## Mn5Ge in Cmmm, #65
r2SCAN results
remark: the magnetic order is undecided
largest local moment: 3.72 Bohr magnetons
saturation magnetization: 0.33 T
absolute DOS spin polarization at E_F: 2 %

## HfCrB4 in Cmmm, #65
r2SCAN results
largest local moment: 1.20 Bohr magnetons
saturation magnetization: 0.00 T
absolute DOS spin polarization at E_F: 0.00 %
energy of the lowest non-ferromagnetic order relative to the ferromagnetic state: -15 meV per magnetic atom